First-principles data

- HfO₂, Hf primary knock-on atom (PKA), monoclinic baddeleyite, a < b < c, β = 99°, 7-fold coordinated by O, 192-atom cell at 0 K, recoil about 3° off one bond axis, directed away from that neighbour, 16° from the nearest bond direction, 68° from c, path passing 0.6 Å from the O atom 2.1 Å ahead: r²SCAN molecular dynamics max. KE of any other atom (E_PKA = 11.9 eV) 1.2 eV, max. KE of any other atom (E_PKA = 17.2 eV) 1.9 eV, max. KE of any other atom (E_PKA = 20.6 eV) 2.3 eV, max. KE of any other atom (E_PKA = 24.8 eV) 2.9 eV, max. KE of any other atom (E_PKA = 29.7 eV) 3.7 eV, max. KE of any other atom (E_PKA = 35.7 eV) 4.7 eV
- SiC (space group P63mc), recoiling Si atom, 4H polytype, on one of the polytype's inequivalent sites, bonded to 4 C, 192-atom cell at 0 K, kicked about 3° off [11-20], 37° from pointing at a bonded neighbour, on a line that passes 0.2 Å from the Si atom 3.1 Å ahead: r²SCAN molecular dynamics max. KE of any other atom (E_PKA = 35.7 eV) 8.4 eV, max. KE of any other atom (E_PKA = 42.8 eV) 11.5 eV, max. KE of any other atom (E_PKA = 51.4 eV) 15.5 eV, max. KE of any other atom (E_PKA = 56.3 eV) 18.2 eV, max. KE of any other atom (E_PKA = 61.6 eV) 20.9 eV